compound	system	theory	remark	electron-impact total ionization cross section (TICS) at 10 eV [Å²]	electron-impact total ionization cross section (TICS) at 12 eV [Å²]	electron-impact total ionization cross section (TICS) at 15 eV [Å²]	electron-impact total ionization cross section (TICS) at 20 eV [Å²]	electron-impact total ionization cross section (TICS) at 30 eV [Å²]	electron-impact total ionization cross section (TICS) at 50 eV [Å²]
gaseous PtCl2(PMe3)	name: dichloro(trimethylphosphine)platinum	binary-encounter-Bethe (BEB) theory on Hartree-Fock orbitals with an ωB97M-V threshold	not checked against measurements	0.273	1.03	3.42	8.61	16.1	22.3
gaseous pyrrole	-	binary-encounter-Bethe (BEB) theory on G0W0 levels//ωB97X-D3(BJ)	not checked against measurements	0.471	1.18	2.34	4.78	8.45	11.5
gaseous SiH3(NHtBu)	name: (tert-butylamino)silane	binary-encounter-Bethe (BEB) theory on G0W0 levels//ωB97X-D3(BJ)	not checked against measurements	0.125	0.431	2.28	6.59	12.8	17.6
gaseous In(O)H	name: hydridooxoindium	binary-encounter-Bethe (BEB) theory on G0W0 levels//ωB97X-D3(BJ)	not checked against measurements	0.131	0.678	1.56	2.95	4.75	6.50